Computed values

tetragonal F3HZr4 (I-42m) / DFT (r2SCAN) (remark: doubtful: the cell and its end members may not have kept one structure) / mixing enthalpy with respect to P42/mmc ZrH and P42/mmc ZrF -79.29 meV per atom
tetragonal FHZr2 (P-4m2) / MS2 (remark: doubtful: it includes the strain energy of another functional's geometry) / mixing enthalpy with respect to P42/mmc ZrH and P42/mmc ZrF -38.75 meV per atom